DFT results

elemental silicon-I, Ta_i, charge +2, spin 3/2, about Td symmetry, nucleus: Si with 4 Si at 2.35 to 2.36 Å, 4.54 Å from the atom with the most spin, mean of 12 alike
functional: HSE06 hybrid DFT
remark: sensitive to the k-mesh; the isotropic part lacks core polarization
²⁹Si Fermi contact term: -1.87 MHz
anisotropic ²⁹Si hyperfine constant b (A∥ = a + 2b): 0.11 MHz

glassy In2O3, O atom (bonded to 4 In; 3.57 Å from the defect) at an O vacancy holding one H (charge +1; as H on metal; the missing O was bonded to 4 In; nearest metals In at 2.2 Å, In at 2.2 Å, In at 2.4 Å, In at 2.6 Å and In at 3.6 Å)
functional: r2SCAN meta-GGA
remark: such values missed their lab check; a learned potential made the glass; includes a lasting rearrangement of the glass
¹⁷O QCC (C_Q): -2.85 MHz
η (EFG): 0.39

(2×1)-reconstructed Si0.5Ge0.5(100) surface with each dimer atom terminated by one hydrogen atom, etch step (*Ge)(*GeH)(*Si)SiF + HF(g) + H2O(g) → (*GeH)(*Si)SiF2 + *GeH + H2O(g) (HF breaking the Si-Ge back bond, with H2O as the proton's relay), at the Si that starts bonded to F at 1.61, Si at 2.36, Ge at 2.39 and Ge at 2.46 Å, whose 2.39 Å bond breaks, 1.22 nm² cell
functional: r²SCAN+rVV10
remark: one random arrangement of the alloy; the saddle covers only a later part of the step
μ_⊥(TS) − μ_⊥(initial surface) per cell, positive toward the vacuum: 0.21 e Å
TS Hirshfeld charge (reacting Ge atom): -0.08 e
TS Hirshfeld charge (reacting Si atom): 0.28 e
TS Hirshfeld charge (reacting F atom): -0.17 e
TS Hirshfeld charge (reacting O atom): -0.10 e

glassy InGaZnO4, O atom (bonded to 1 In, 2 Ga and 1 Zn; 3.45 Å from the defect) at interstitial H (charge +1; as a hydroxyl; nearest metals Zn at 2.2 Å, Zn at 2.4 Å, Zn at 2.7 Å, In at 2.7 Å and In at 2.9 Å)
functional: HSE06 on r²SCAN geometries
remark: such values missed their lab check; a learned potential made the glass
¹⁷O QCC (C_Q): -2.94 MHz